* the reaction Al(acac)(CH3)* → Al(CH3)* + acac* on Mo(111), acac: acetylacetonate: r2SCAN+rVV10//rev-vdW-DF2 (remark: the same calculation in rev-vdW-DF2 missed its lab check) reaction barrier measured from the adsorbed reactant 1.86 eV
* CH3CH2I* → CH3CHI* + H* on Rh(111) already carrying 9.9 × 10¹⁴ F adatoms/cm², 1.01 nm² cell: optB88-vdW//rev-vdW-DF2 (remark: the same calculation in rev-vdW-DF2 missed its lab check on clean surfaces' barriers) reaction barrier measured from the adsorbed reactant 0.90 eV
* surface reaction H2O_ads → OH_ads + H_ads on Ru(10-15) with 5.9 × 10¹⁴ cm⁻² of preadsorbed C2H5, 1.35 nm² cell: rev-vdW-DF2 (remark: this method missed its lab check on clean surfaces' barriers; the layer has a lower arrangement that the search missed; the search may have missed a lower arrangement of the layer) reaction barrier measured from the adsorbed reactant 0.62 eV
* reaction Ir(EtCp)(cod)* → Ir(EtCp)* + cod* on Ir(111) precovered with 5.6 CO per nm², 1.61 nm² cell, cod: 1,5-cyclooctadiene: r2SCAN+rVV10//rev-vdW-DF2 (remark: the same calculation in rev-vdW-DF2 missed its lab check on clean surfaces' barriers; the barrier may be too high, as the path starts above the reactants' lowest state; DFT didn't follow the whole path) reaction barrier measured from the adsorbed reactant 2.11 eV, TS energy vs. gas-phase reactant 0.33 eV